First-principles data

formula; space group; case; theory; remark; result
gas-phase dissociation CuCp(OH) → Cu(OH) + Cp; -; -; r²SCAN-D4//ωB97X-D3(BJ); "not checked against measurements; the double hybrid and the other functionals disagree"; bond dissociation energy at 0 K 2.49 eV
amorphous In-Zn oxide (In:Zn = 1:2); -; "Zn atom (bonded to 4 O; 3.57 Å from the defect) at an O vacancy holding one H (charge +1; as H on metal; the missing O was bonded to 3 In and 1 Zn; nearest metals Zn at 2.1 Å, In at 2.1 Å, In at 2.6 Å, In at 3.1 Å and In at 3.2 Å)"; HSE06 on r²SCAN geometries; "such values missed their lab check; a learned potential made the glass; the sign means little, as η is near 1"; quadrupole coupling C_Q of ⁶⁷Zn -27.5 MHz
N_O in amorphous Ga-Zn oxide (Ga:Zn = 5:1); -; at an O site originally bonded to Ga at 1.83 Å, Ga at 1.86 Å, Ga at 1.93 Å; HSE06; "a learned potential made the glass; not checked against measurements, and a related check on crystals missed; the RPA puts such levels lower in energy; one site in one model; includes a lasting rearrangement of the glass"; transition level below conduction band (+1/-1) 1.50 eV
a-HfO2 (6.7 OH/nm²); -; reaction O-H* + WF6 → O-WF5* + HF, 1.19 nm² cell; r²SCAN+rVV10; one patch of a glass that a learned potential made; "Bader charge of the reacting W atom at the transition state 3.41 e; Bader charge of the reacting F atom at the transition state -0.76 e"
dissociation of MoO2I* into MoOI* and O* on Si-terminated hexagonal MoSi2(10-11); -; -; r²SCAN+rVV10//rev-vdW-DF2; "the same calculation in rev-vdW-DF2 missed its lab check; no saddle, as the path falls straight to the products"; energy of the proposed path's top above the adsorbed reactant 0.95 eV
Cu; Fm-3m, #225; Cl_Cu-H_i pair, 108-site supercell; PBEsol on rescaled r²SCAN geometries; "not checked against measurements; only an order of magnitude, with no vibrational entropy"; "log10 of the equilibrium pairing constant (the pairs' concentration over the product of the lone atoms', all per host atom, in dilute solution at 100 °C) 1.7; log10 of the equilibrium pairing constant (the pairs' concentration over the product of the lone atoms', all per host atom, in dilute solution at 400 °C) 1.4"
gas-phase dissociation Zn(MeCp)2 → Zn(MeCp) + MeCp; -; -; r²SCAN-D4//ωB97X-D3(BJ); not checked against measurements; bond dissociation energy at 0 K 2.35 eV
H3PO4-assisted hydrolysis of the Si–O bond in the silicon oxynitride cluster model Si(NHSiH3)2(OH)-OSiH3 in aqueous solution; -; 3 further explicit waters, etchant at 1 mol/L, associative path; ωB97M-V/C-PCM//B3LYP-D4; "this method missed its lab check; in ωB97M-V/SMD it lies below a neighboring minimum, so is no barrier from that side"; "Gibbs energy of the second transition state relative to the separated reactants (H transfer, 25 °C) 35.0 kJ/mol; Gibbs energy of the third transition state relative to the separated reactants (H transfer, 25 °C) 53.1 kJ/mol"
bixbyite In2O3; Ia-3; Co on In's site, in its lowest form at each charge; DD-r²SCAN; "the supercell may bias an open shell's anisotropy; not checked against measurements"; "slope of the formation energy with tensile biaxial strain in the (001) plane (charge 0, minimum over orientations) 81 meV/%; slope of the formation energy with tensile biaxial strain in the (001) plane (charge 0, maximum over orientations) 97 meV/%; slope of the formation energy with tensile strain under uniaxial stress along [110] (charge 0, minimum over orientations) 20 meV/%; slope of the formation energy with tensile strain under uniaxial stress along [110] (charge 0, maximum over orientations) 42 meV/%"
gas-phase reaction BiEt3 + H2O → BiEt2(OH) + C2H6; -; -; ωB97M-V//PBE0-D3(BJ); not checked against measurements; "reaction enthalpy at 298 K -35.9 kJ/mol; Gibbs energy of reaction at 298 K and 1 bar -41 kJ/mol; Gibbs energy of reaction at 500 K and 1 bar -45 kJ/mol; Gibbs energy of reaction at 700 K and 1 bar -49 kJ/mol"
amorphous phase of In-Ga-Zn-O with 5:1:6 cation stoichiometry; -; "In atom (bonded to 6 O; 2.71 Å from the defect) at an O vacancy holding one H (charge +1; as H on metal; the missing O was bonded to 2 In and 2 Zn; nearest metals Zn at 2.2 Å, In at 2.2 Å, Zn at 2.6 Å, Zn at 2.6 Å and In at 2.7 Å)"; LAK on r²SCAN geometries; "such values missed their lab check, which had only other elements; a learned potential made the glass; the sign means little, as η is near 1"; quadrupole coupling C_Q of ¹¹⁵In 274 MHz
gaseous GaMe3(NCMe)⁻; -; doublet, anion of: (acetonitrile)trimethylgallium; ωB97X-D3(BJ); -; zero-point energy 4.103 eV
H at an interstitial site in amorphous Ga-Zn oxide (Ga:Zn = 1:1 at. ratio); -; 162-atom sample no. 2; HSE06; "a learned potential made the glass; not checked against measurements; the RPA puts such levels lower in energy; corrected for the glass's own relaxation"; "transition level below conduction band (+1/-1, between each charge's most stable site, counting only the hydride at -1) -0.10 eV; transition level below conduction band (+1/-1, between each charge's most stable site) -0.06 eV"
Ir5Sn7; I4mm; r2SCAN structure; r²SCAN; -; "ballistic conductance per area (across the (001) plane) 0.207 ×10¹⁵ S/m²; ballistic conductance per area (across the (100) plane) 0.276 ×10¹⁵ S/m²; ballistic conductance per area (across the (110) plane) 0.280 ×10¹⁵ S/m²; ballistic conductance per area (across the (101) plane) 0.242 ×10¹⁵ S/m²; ballistic conductance per area (across the (111) plane) 0.254 ×10¹⁵ S/m²"
gas-phase reaction e + C2F3Br → C2F3 + Br⁺ + 2e; -; parent molecule: bromotrifluoroethylene; r²SCAN-D4//ωB97X-D3(BJ); -; thermochemical threshold energy at 0 K 15.22 eV
amorphous phase of In-Ga-Zn-O with 2:1:3 cation stoichiometry; -; "In atom (neighbours O at 2.05, 2.12, 2.13, 2.17 and 2.22 Å; nearest metal Zn at 2.92 Å; 2.35 Å from the defect) at an O vacancy (charge +2; the missing O was bonded to 2 In and 1 Zn; nearest metals Zn at 2.1 Å, In at 2.2 Å, In at 2.3 Å, In at 3.3 Å and Zn at 3.5 Å)"; r²SCAN; "such values missed their lab check, which had only other elements; a learned potential made the glass"; "quadrupole coupling C_Q of ¹¹⁵In 340 MHz; field-gradient asymmetry η 0.56"
adsorbed TiCl4 on amorphous InGaZnO4 at an OH coverage of 6.9 groups per nm²; -; coverage 0.86 per nm², intact; ωB97M-V//r²SCAN+rVV10; "not checked against measurements; one small patch, and a learned potential made the glass; the surface is metastable, as it has a lower form; a bond of the surface opens"; adsorption energy (negative if bound) -2.41 eV
(0001) surface of β-Si3N4 bearing 6.0 NH2 and 6.0 NH per square nanometer; -; band of the symmetric N-H stretch of NH2 bonded to Hf (one mode per cell) at the reacting site after the step N-HfCl3* + NH3 → N-HfCl2(NH2)* + HCl (earlier: HfCl4 binds at N-H and loses Cl as HCl), 1.5 nm² cell; r²SCAN+rVV10; "such values missed their lab check in r2SCAN+rVV10; the product may have lower forms"; "harmonic wavenumber 3441 cm-1; anharmonic wavenumber (Morse estimate) 3283 cm-1; harmonic wavenumber with D in place of H 2489 cm-1"
the gas-phase reaction Te(iPr)2 + HF → Te(iPr)F + C3H8; -; -; transition-state theory on PBE0-D3(BJ); "not checked against measurements; the barrier from the reactants' complex may be much higher"; "log10 of the rate per molecule in s⁻¹ under 100 Pa of the co-reactant (200 °C) -18.9; log10 of the rate per molecule in s⁻¹ under 100 Pa of the co-reactant (300 °C) -15.0; log10 of the rate per molecule in s⁻¹ under 100 Pa of the co-reactant (400 °C) -12.2"
c-Si; -; Al_{Si}–O_{i} center, charge 0, spin 1/2, about Cs symmetry, nucleus: O with 1 Si at 1.61 Å and 1 Al at 1.69 Å, part of the defect, 2.86 Å from the atom with the most spin; HSE06; "this charge is never the stable one; probably depends on the cell's size; sensitive to the k-mesh; rough, as it's sensitive to the k-mesh"; "isotropic ¹⁷O hyperfine coupling a -21.5 MHz; axial ¹⁷O hyperfine coupling b (A∥ = a + 2b) -4.52 MHz"
SiC* → C* + Si* on Al/Sc-terminated Al3Sc(111); -; -; harmonic transition-state theory on optB88-vdW//rev-vdW-DF2; the same calculation in rev-vdW-DF2 missed its lab check on barriers; "log10 of the forward rate constant in s⁻¹ (200 °C) 6.7; log10 of the forward rate constant in s⁻¹ (300 °C) 7.7; log10 of the forward rate constant in s⁻¹ (400 °C) 8.4"
Mn-doped monoclinic Hf0.5Zr0.5O2 (P21/c) with Mn on 3.12% of cation sites and charge-compensating vacancies on 1.56% of O sites; -; stress-free, one quasi-random Zr16Hf15MnO63 cell; r²SCAN+rVV10; not checked against measurements; "Hill bulk modulus 184 GPa; Hill shear modulus 94 GPa"
gas-phase reaction Sr(OiPr)2 → Sr(OH)(OiPr) + propene; -; -; ωB97M(2)//PBE0-D3(BJ); not checked against measurements; activation enthalpy at 298 K (one step) 258.1 kJ/mol
fluorosilicate glass (SiOF) with 7% F (modelled as Si36F8O68); -; one Ne atom, at one cell's bottleneck, in a ring of 11 Si and 11 O atoms, centred 2.17 Å from the nearest atom of the undisturbed glass, closest contact Ne to O 2.53 Å; transition-state theory on r²SCAN+rVV10; "not checked against measurements; the glass is a bond-switching model; uncertain by an order of magnitude or more; a real film may be far more permeable"; "log10 of the permeability in mol/(m s Pa) (that cell's, dilute gas, 25 °C) -16.6; log10 of the permeability in mol/(m s Pa) (that cell's, dilute gas, 200 °C) -15.5; log10 of the permeability in mol/(m s Pa) (that cell's, dilute gas, 400 °C) -14.9; log10 of the permeability in mol/(m s Pa) (that cell's, dilute gas, 900 °C) -14.2"
otherwise hydrogen-covered germanium (110) face; -; band of the Ge-Si stretch of SiH3 bonded to Ge (one mode per cell) at the reacting site after the step SiH4(g) → SiH3* + H* (at two bonded surface atoms (bare Ge and bare Ge)), 1.4 nm² cell; r²SCAN+rVV10; the product may have lower forms; "mean length of the stretching bonds 2.389 Å; Cartesian force constant between the bond's two atoms (along the bond) 8.1 eV/Å²"
bare (110) face of tungsten; -; "reaction ZrCl4 → ZrCl3* + Cl* at a full inhibitor layer of butanethiol (bound by BuSH → C4H9* + S* + ½ H2; 2.7 per nm²), less one molecule per cell,, 1.48 nm² cell, gas at 10 Pa"; transition-state theory on r²SCAN+rVV10; "not checked against measurements; no saddle was found; the products lie above the transition state; with estimated vibrations"; log10 of the forward rate per site in s⁻¹, ignoring the reverse reaction (250 °C) 4.2
amorphous InZnO_x (In/Zn = 1/1); -; O atom (neighbours Zn at 1.98 Å (which has 5 O), Zn at 2.05 Å (4 O), In at 2.08 Å (6 O), In at 2.11 Å (5 O)), defect-free, quenched sample 2, 1 eV broadening, energy scale calibrated to ZnO's measured peak; r²SCAN with a full core hole; "not checked against measurements; a learned potential made the glass"; "peak cross-section of the O K-edge absorption (1st of 3 peaks) 0.75 Mb; peak cross-section of the O K-edge absorption (2nd of 3 peaks) 0.73 Mb; peak cross-section of the O K-edge absorption (3rd of 3 peaks) 1.10 Mb"
amorphous phase of In-Ga-Zn-O with 3:1:2 cation stoichiometry; -; "O atom (bonded to 3 In and 1 Ga; 3.64 Å from the defect) at an O vacancy (charge 0; the missing O was bonded to 2 In and 1 Ga; nearest metals In at 1.5 Å, In at 1.6 Å, Ga at 2.9 Å, Ga at 3.1 Å and In at 3.4 Å)"; r²SCAN; "not checked against measurements; a learned potential made the glass; it may ionize in a larger cell; includes a lasting rearrangement of the glass; with the core hole its sign may differ"; "initial-state O 1s binding-energy shift (relative to its element's mean in the defect-free film) 0.12 eV; initial-state O 1s binding-energy shift (relative to the same atom without the defect) -0.29 eV"
loss of one H atom from adsorbed CHCHCHCHCC to the surface, forming CCHCHCHCC* and H*, on Si-terminated WSi2(112) in the tetragonal phase; -; -; rev-vdW-DF2; "this method missed its lab check; the surface itself rearranges"; activation barrier from the adsorbed reactant 1.22 eV
gaseous GaH(OiPr)⁻; -; singlet, anion of: hydrido(isopropoxo)gallium; ωB97X-D3(BJ); -; "Hirshfeld charge on the Ga atom -0.22 e; Hirshfeld charge on the lone H on the central Ga -0.26 e; Hirshfeld charge on the isopropoxo ligand -0.51 e"
aqueous cleavage of the Si-O bond of Si(CH=CH2)(OH)2-OSiH3 (a cluster model of a low-k film or a silane's monolayer) by acid hydrolysis with H3O⁺; -; 3 further explicit waters, etchant at 1 mol/L, associative path; r²SCAN-D4/SMD//B3LYP-D4; "this method missed its lab check; a structure keeps a stray imaginary mode; probably too high, as the hydronium must stay beside the bond"; "Gibbs energy barrier at 25 °C (largest rise from the reactants or any minimum reached first) 82.1 kJ/mol; log10 of the Eyring rate per bond in s⁻¹ (25 °C, 1 mol/L of etchant) -1.6"
w-AlN; -; B_{i}; r²SCAN with HSE06 band edges; "a lower state may be missing; a charge may not be stable"; lowest stable charge -3 e